Calculated properties

With HSE06, we obtain for Li₂MnSnSe₄ (I4̄) a largest atomic spin magnetic moment of 4.465 Bohr magnetons. With MACE-MPA-0 (machine-learned potential), we obtain for Ag₂CdGeO₃Se (Cm) a volume per atom of 18 Å³/atom. Calculations on Li2SrGeS3Se (Cm) (on the lattice of Li2BaGeS3Se) with B1WC yield a calculated VBM–CBM gap of 3.1 eV. Calculations on K₂CdSnI₆ (R3) with AM05 yield a K0 of 17 GPa. With PBEsol+DMFT, we obtain for NiCuO₆ (R3̄) (lattice parameters set to NiCuF₆ values) a largest paramagnetic-state d-shell local moment at long times of 0.011 Bohr magnetons, a largest instantaneous d-electron local moment of 1.302 Bohr magnetons and a quasiparticle mass enhancement of 1.009. Calculations on BaPbTi2O6 (Amm2) (+0.8% uniaxial strain along [010]) with PBEsol yield a volume per atom of 13 Å³/atom. Calculations on Hf₂NbGa₂ (P4/mbm) with PET-OMat-S (machine-learned potential) yield a volume per atom of 19 Å³/atom. With r2SCAN-L, we obtain for AgTlSiSe₄ (I4̄) a volume per atom of 27 Å³/atom. Calculations on BaPt₂BiSb (P2₁/m) with N12 (remark: doubtful: it includes the strain energy of another functional's geometry) yield a formation energy from the elements of -0.7 eV per atom. With r²SCAN, we obtain for Zr₂In (Cmcm) a formation energy from the elements of -0.3 eV per atom. Calculations on Cu₂SiSe₃ (Cc) (-2.4% (010) biaxial strain) with r²SCAN yield a maximum distance from Cu to its first-shell neighbors of 2.417 Å and an out-of-plane strain ε⊥ for the (010) orientation of 1.895 %. With r2SCAN+rVV10+SOC, we obtain for CsHg (Pm3̄m) a volume per atom of 43 Å³/atom.